First-principles data

## A15 Ti3Pd, Cd-on-Pd substitution (CdPd), 1-in-8 replacement
HSE results
substitution energy: 1.61 eV